First-principles data

1. AlBeB [No. 216], temperature: 300, grain: 20: Boltzmann equation in r²SCAN+rVV10 mean width of the phonons, as a share of their frequency, at 300 K by the Boltzmann equation in r2SCAN 1.37 %, share of the lattice thermal conductivity that is tunnelling between modes at 300 K by the Boltzmann equation in r2SCAN 1.31 %
2. ReKO4 [No. 141], temperature: 300: Boltzmann equation in r²SCAN mean width of the phonons, as a share of their frequency, at 300 K by the Boltzmann equation in r2SCAN 40.78 %
3. Li6C3Br2 [P21/c], temperature: 300: Boltzmann equation in r²SCAN mean width of the phonons, as a share of their frequency, at 300 K by the Boltzmann equation in r2SCAN 9.07 %
4. NiZrB2O6 [No. 148], temperature: 300: Boltzmann equation in r²SCAN mean width of the phonons, as a share of their frequency, at 300 K by the Boltzmann equation in r2SCAN 1.33 %, share of the lattice thermal conductivity that is tunnelling between modes at 300 K by the Boltzmann equation in r2SCAN 3.09 %